DFT results

RuPtZnAl (F-43m), (110) surface, 4.2 Å film; DFT-PBEsol; density of states within about 0.2 eV of the Fermi level 0.995 states/eV per atom
(001) Sc2IrO6 surface (P42/mnm, #136), 14.0-Å-thick slab; DFT-PBEsol; density of states within about 0.2 eV of the Fermi level 0.734 states/eV per atom
Ba3TcO6 (C2/m), (010) surface, 12.0 Å film; DFT-PBEsol; density of states within about 0.2 eV of the Fermi level 0.771 states/eV per atom
Rh8In (I4/mmm, #139); WC; density of states within about 0.2 eV of the Fermi level 1.638 states/eV per atom
(110) CoNiZnGe surface (F-43m, #216), 8.1-Å-thick slab; BEEF-vdW; density of states within about 0.2 eV of the Fermi level 0.601 states/eV per atom; spin polarisation near the Fermi level -1.58 %; largest spin moment on one atom 0.574 μB
TaSnSe4 (C2/m), sheet, 2 layers; r2SCAN+D3(BJ); density of states within about 0.2 eV of the Fermi level 0.404 states/eV per atom
(110) SnAu surface (Pm-3m, #221), 7.4-Å-thick slab; DFT-r2SCAN; density of states within about 0.2 eV of the Fermi level 0.451 states/eV per atom
Zr2CuZn6, (0001) film, about 11 Å thick (on the ordered crystal's own axes); DFT-r2SCAN; density of states within about 0.2 eV of the Fermi level 0.824 states/eV per atom
(100) NbNiSi2 surface (P4/nmm, #129), 7.1-Å-thick slab; DFT-r2SCAN; density of states within about 0.2 eV of the Fermi level 0.732 states/eV per atom; spin polarisation near the Fermi level -3.09 %; largest spin moment on one atom 0.064 μB
(110) DyTl surface (Pm-3m, #221), 8.0-Å-thick slab; DFT-PBEsol; density of states within about 0.2 eV of the Fermi level 4.138 states/eV per atom; spin polarisation near the Fermi level -83.98 %; largest spin moment on one atom 4.548 μB
Mg3RhAg2, (101) film, about 9 Å thick (on the ordered crystal's own axes), with Au for the outermost Ag; MGGAC; density of states within about 0.2 eV of the Fermi level 0.348 states/eV per atom
(10-10) RhNiP surface (P-62m, #189), 5.1-Å-thick slab; DFT-HSE06; density of states within about 0.2 eV of the Fermi level 0.236 states/eV per atom
(100) ScHfIr2 surface (I4/mmm, #139), 4.4-Å-thick slab; DFT-HSE06; density of states within about 0.2 eV of the Fermi level 0.554 states/eV per atom
(100) Cu3In surface (I4/mmm, #139), 7.6-Å-thick slab; BEEF-vdW; density of states within about 0.2 eV of the Fermi level 0.364 states/eV per atom
Ta2MoN3 (P-6m2); DFT-r2SCAN; density of states within about 0.2 eV of the Fermi level 0.383 states/eV per atom
(0001) Sc4RhNi2 surface (R-3m, #166), 14.4-Å-thick slab; DFT-PBEsol; density of states within about 0.2 eV of the Fermi level 0.616 states/eV per atom